Calculated properties

C10H5Cl2NO2 (P-1), at 3 GPa; HSE06+D3; longest distance from H to its first shell of neighbours 1.082 Å; change in volume -15.07 %
C22H17N (C2, no. 5), P = 2 GPa; HSE06+D3; longest distance from H to its first shell of neighbours 1.082 Å; change in volume -10.70 %
C2H6Cl2SO (P21), at 4 GPa; r²SCAN+D3(BJ); longest distance from H to its first shell of neighbours 1.087 Å; change in volume -18.42 %
C4H10N2S4 (P21/c), at 2 GPa; r²SCAN+D3(BJ); longest distance from H to its first shell of neighbours 1.086 Å; change in volume -10.27 %
C4H6N4O3S2 (P-1, no. 2), -1% (100) biaxial strain; r²SCAN+D3(BJ); longest distance from H to its first shell of neighbours 1.093 Å
CH7N7O4 (Pc), +3.6% biaxial strain in the (001) plane; r²SCAN+D3(BJ); longest distance from H to its first shell of neighbours 1.018 Å
C9H7N5 (P-1, no. 2), P = 1.5 GPa; HSE06+D3; longest distance from H to its first shell of neighbours 1.087 Å; change in volume -8.944 %
C8H26Al2N4 (P-1), at 1.5 GPa; HSE06+D3; longest distance from H to its first shell of neighbours 1.584 Å; change in volume -9.681 %
C8H4N2S2 (P21/c, no. 14), P = 1.5 GPa; HSE06+D3; longest distance from H to its first shell of neighbours 1.081 Å; change in volume -9.870 %
C7H8S (P21, no. 4), P = 4 GPa; HSE06+D3; longest distance from H to its first shell of neighbours 1.347 Å; change in volume -20.04 %
C11H7AuIN (P-1, no. 2), P = 4 GPa; r²SCAN+D3(BJ); longest distance from H to its first shell of neighbours 1.081 Å; change in volume -17.46 %
C4H4GaI3N2 (P-1); r²SCAN+D3(BJ); longest distance from H to its first shell of neighbours 1.083 Å
C14H12O8S4 (P-1, no. 2); r²SCAN+D3(BJ); longest distance from H to its first shell of neighbours 1.090 Å
C18H16S2 (P21/c, no. 14); r²SCAN+D3(BJ); longest distance from H to its first shell of neighbours 1.097 Å
C14H4Br10 (P-1, no. 2), P = 3 GPa; HSE06+D3; longest distance from H to its first shell of neighbours 1.089 Å; change in volume -17.35 %
C17H22B10 (P-1, no. 2), P = 2 GPa; r²SCAN+D3(BJ); longest distance from H to its first shell of neighbours 1.183 Å; change in volume -10.62 %